Be incorporated on the Ga sublattice paired with Ca incorporated on the Ga sublattice in α-gallium nitride (net spin 1 μB at charge +1 and 0 μB at charge 0) was studied in HISS (remark: such values missed their lab check), where its PL band width W(0 K) for electron capture by the +1 state equals 0.59 eV. Within HSE06, P on O's site in wurtzite ZnO in P63mc (net spin 1 μB at charge +2 and 0 μB at charge +1) (remark: one charge is never the lowest (negative U); such values missed their lab check) is found to have a PL band width W(0 K) for electron capture by the +2 state of 0.35 eV. Within HISS, C on O's site next to a vacancy of O in alpha-quartz SiO2 in P3221 (net spin 1 μB at charge +1 and 2 μB at charge 0) (remark: the spin is unsure; a lower electronic state was found; such values missed their lab check) is found to have an emission bandwidth at 0 K for hole capture by a center of charge 0 of 0.76 eV. Within DD-r2SCAN, a vacancy of As next to interstitial H in zinc-blende GaAs in F-43m (net spin 0 μB at charge +2 and 1 μB at charge +1, in a metastable form at charge +1) (remark: one charge is never the lowest (negative U); such values missed their lab check) is found to have a PL band width W(0 K) for electron capture by the +2 state of 0.09 eV. Within DD-r2SCAN, Te on O's site in bixbyite In2O3 in Ia-3 (net spin 1 μB at charge +5 and 0 μB at charge +4) (remark: one charge is never the lowest (negative U); it has rearranged away from the named sites; an unsure charge correction; such values missed their lab check) is found to have a PL band width W(0 K) for electron capture by the +5 state of 0.46 eV. N incorporated on the O sublattice paired with a missing O atom in monoclinic hafnia (on the O site with 4 Hf neighbours at a mean 2.20 Å and the O site with 4 Hf neighbours at a mean 2.20 Å, net spin 0 μB at charge -1 and 1 μB at charge -2, in a metastable form at charge -2) was studied in DD-r2SCAN (remark: the pair isn't bound at some charges; the host also self-traps holes; such values missed their lab check), where its emission bandwidth at 0 K for hole capture by a center of charge -2 equals 0.48 eV. Within DD-r2SCAN, Al incorporated on the C sublattice in 4H-silicon carbide in P6_3mc (on the hexagonal site of C, net spin 1 μB at charge 0 and 0 μB at charge -1, in a metastable form at charge -1) (remark: the same atoms are lower as another defect; such values missed their lab check) is found to have a PL band width W(0 K) for electron capture by the 0 state of 0.40 eV and an emission bandwidth at 0 K for hole capture by a center of charge -1 of 0.38 eV. Within HISS, Cd incorporated on the Ga sublattice in β-gallium(III) oxide (on the Ga site with 6 O neighbours at a mean 2.00 Å, net spin 1 μB at charge 0 and 0 μB at charge -1) (remark: such values missed their lab check) is found to have a PL band width W(0 K) for electron capture by the 0 state of 0.58 eV.